DFT results

According to optB86b-vdW, the (001) surface of SrPd5Bi2 (space group Immm) (17.2 Å film) has a mean density of states in a window of roughly ±0.2 eV centred on EF of 0.663 states/eV per atom.
According to HSE12, the (010) surface of KCN (space group Cc) (6.5 Å film) has an E_vac − E_CBM of 0.6 eV.
At the PET-OMat-S (machine-learned potential) level, tetragonal Zr2ZnAl (space group I4/mmm, #139) (remark: without LO-TO splitting) shows a highest Γ-point phonon frequency of 297 cm-1.
At the r²SCAN+SOC level, V_{Si}× (site 2 of 3) in trigonal NbTi2Si3C6 (space group P3m1, #156) (48-atom simulation cell) shows a mean density of states in a window of roughly ±0.4 eV centred on EF of 0.125 states/eV per atom.
In the lab, SiC (P63mc) shows a band gap of 3.23 eV (4H, 300 K). According to PBEsol+D3, 4H-silicon carbide has a theoretical largest spacing between adjacent energy levels near the Fermi level of 2.107 eV and a theoretical electronic gap between occupied and empty levels of 2.107 eV.
At the r²SCAN level, orthorhombic Ca6SnSiO2 (space group Pmma, #51) shows an atomic volume of 22 A^3/atom.
According to HSE06, Al substituting for In in Ni3In (space group Pm-3m) (1 in 8) has a mean density of states in a window of roughly ±0.4 eV centred on EF of 0.322 states/eV per atom, a spin polarisation near the Fermi level of -16.99 %, a total spin moment ms of the cell of 11.26 Bohr magnetons and a max. atomic spin moment ms of 0.602 Bohr magnetons.
According to MGGAC, KAlSTe (space group I212121) has a theoretical band-gap energy of 4.3 eV.